Calculations on the recoil ejection of SiH3 from the surface of HCl-treated Si(111) (starting termination of one H per top Si, uptake of 3.5 HCl per nm²) (3.985 eV of recoil energy imparted along the outward normal to the entire SiH3 moiety, attached via 1 Si–Si bond with its Si lying 0.89 Å beneath the topmost atom, 1.15 nm² simulation cell, 0 K, single run) with r2SCAN molecular dynamics yield a greatest atomic displacement in the substrate at the instant the recoiling SiH3 escapes of 1.64 Å.
With r2SCAN molecular dynamics, we obtain for the recoil ejection of GeF from the surface of initially bare Ge(100), with buckled dimers (p(2×2)), then modified (added F: 12.5 per nm²) (kick along the outward normal to the group GeF as a whole, which has 2 Ge-Ge and 2 Ge-F bonds to the surface and whose Ge lies 1.73 Å below the highest atom, 1.28 nm² cell at 0 K, one trajectory after a recoil of 5.754 eV) a greatest atomic displacement in the substrate at the instant the recoiling GeF escapes of 0.85 Å.